LuZr3 (Pmm2) | rMS-RPBEl | volume per atom 24.6 Å³ per atom
WCl6 (R-3, no. 148), under 8 GPa | rev-vdW-DF2 | lowest optical phonon frequency at Γ (imaginary shown as negative) 121.9 cm^-1
NbWC (P4/nmm, no. 129) | optB86b-vdW | volume per atom 13.1 Å³ per atom
Na2YSbTe4 (P2/m, no. 10) | r2SCAN meta-GGA | volume per atom 31.8 Å³ per atom